Calculated properties

- Tl2MnAs2S5 (space group Cmce): r2SCAN d_NN(As–S) 2.22 Å, d_NN(Mn–S) 2.56 Å, d_NN(Tl–S) 2.96 Å